Simulation summary

Compound & Case & Theory & Remark & Result \\
\hline
C in place of one Co atom 4.1 Å below the Al/Co-terminated CoAl(110) surface & C relaxes off the site & BEEF-vdW on rescaled rev-vdW-DF2 geometries & the same calculation in rev-vdW-DF2 missed its lab check on pure metals & substitutional defect formation energy E_f (μ_C from gas-phase CH₄ minus 2 H₂, μ_Co from the ferromagnetic elemental solid) 5.41 eV \\
gas-phase reaction SiCl₄ + HCOOH → SiCl₃OCHO + HCl & - & transition-state theory with Eckart tunneling on ωB97M-V//ωB97X-D3(BJ) & this method missed its lab check on rates & log₁₀ reaction probability per collision (100 °C, high-pressure limit) -16.1; log₁₀ reaction probability per collision (200 °C, high-pressure limit) -13.8; log₁₀ reaction probability per collision (300 °C, high-pressure limit) -12.3; log₁₀ reaction probability per collision (400 °C, high-pressure limit) -11.3 \\
AlBr on Al/Sc-terminated Al₃Sc(111) & - & detailed balance with unit sticking on r²SCAN+rVV10//rev-vdW-DF2 & the same calculation in rev-vdW-DF2 missed its lab check on binding energies & lg(k_des/s⁻¹) at T = 200 °C -10.4; lg(k_des/s⁻¹) at T = 300 °C -5.9; lg(k_des/s⁻¹) at T = 400 °C -2.7 \\
the aqueous cleavage of the Si-N bond of Si(NHSiH3)2(NH2)-NH2 (a cluster model of silicon nitride) by HF & 3 further explicit waters, etchant at 1 mol/L, associative path & DLPNO-CCSD(T)/CBS//B3LYP-D4 plus ωB97M-V/SMD solvation & this method missed its lab check & ΔGRC relative to isolated reactants (T = 25 °C) 6.2 kJ/mol; Gibbs free energy of the first transition state (Si-F bond formation) relative to the separated reactants at 25 °C 19.5 kJ/mol; Gibbs free energy at 25 °C of adduct intermediate Int1 referenced to the infinitely separated reactants -44.3 kJ/mol; Gibbs free energy change from the separated reactants to the second intermediate, an adduct, at 25 °C -44.1 kJ/mol; G(TS2) − G(separated reactants) for the Si–N bond-breaking step at 25 °C -23.4 kJ/mol; Gibbs energy ΔG of the post-reactive complex relative to the reactants at infinite separation (25 °C) -89.2 kJ/mol \\
Si(001)-2×1 with adsorbed H on all spectator sites & band of the Si-H stretch of SiH bonded to Cl and two Si (one mode per cell) at the reacting site before the step Cl* + H* → HCl(g) (with both atoms from the first of two neighbouring top atoms that aren't dimerised (SiH-Cl and GeH-H); each site atom also has an outer H), 2.4 nm² cell & DFT (PBEsol) & - & wave number (harmonic) 2056 1/cm \\
gaseous NCl2 & name: nitrogen dichloride & ωB97X-D3(BJ) & - & zero-point energy 0.113 eV \\
a-Ta₂O₅ (4.7 OH/nm²) & reaction Ru(chd)(CO)3 → Ru(chd)(CO)2* + CO (Ru(chd)(CO)3 = tricarbonyl(1,3-cyclohexadiene)ruthenium), 1.27 nm² cell, gas at 10 Pa & transition-state theory on optB88-vdW//r²SCAN+rVV10 & r2SCAN+rVV10 missed its lab check on sticking probabilities; a lower path may exist; one patch of a glass that a learned potential made; the slab has a lower form & lg(r_net / s⁻¹) per site, competing pathways excluded, T = 150 °C -5.8; lg(r_net / s⁻¹) per site, competing pathways excluded, T = 250 °C -4.8; lg(r_net / s⁻¹) per site, competing pathways excluded, T = 350 °C -4.2; lg(r_net / s⁻¹) per site, competing pathways excluded, T = 450 °C -3.8 \\
gaseous InCl(OH)2 & name: chlorodihydroxoindium & ωB97M-V without VV10//ωB97X-D3(BJ) & not checked against measurements & isotropic static electronic polarizability 8.41 Å³ \\
hafnium-doped wurtzite AlN (6.25% of the cation sites) with 2.08% compensating cation vacancies & (0001) film at 0% biaxial strain, one quasi-random Al44Hf3N48 cell, single domain & DFT-LDA & not checked against measurements & stress-form piezoelectric constant (e33) 1.87 C/m²; stress-form piezoelectric constant (e31) -0.63 C/m²; stress-form piezoelectric constant (e15) -0.37 C/m²; e31,f -1.32 C/m² \\
the reaction CH2N* → CH2* + N* on Ir(111) & - & optB88-vdW//rev-vdW-DF2 & not checked against measurements & ΔEr (each adsorbed species calculated separately) 0.15 eV \\
(010)-oriented NiSi (Pnma axes, b shortest) with 7.1 bromine atoms per square nanometer adsorbed on its previously bare surface & reaction HBr(g) → Br(surface) + 1/2 H2(g), 1.13 nm² cell & RPBE//r²SCAN+rVV10 & not checked against measurements; a rebuilt layer, which a real surface needn't reach; the starting surface has a lower form & ΔEr averaged over coverage from 0 to this value -0.69 eV \\
isolated Li⁰–Ti⁰ atom pair & lowest electronic state found, classical scattering by the repulsive part of the potential, by centre-of-mass energy & scalar-relativistic ωB97M-V & not checked against measurements & momentum-transfer cross section at 100 eV 1.60 Å²; momentum-transfer cross section at 300 eV 0.751 Å²; momentum-transfer cross section at 1000 eV 0.294 Å²; momentum-transfer cross section at 3000 eV 0.103 Å² \\